First-principles data

According to r2SCAN+rVV10, the fluorite-type cobalt disilicide (111)–AgMg(110) interface has an ideal work of separation of 2.39 J m⁻², a min(W_sep, 2γ_metal) of 2.18 J m⁻², a contact angle (CA) of 0 deg and an interfacial distance of 2.16 Å.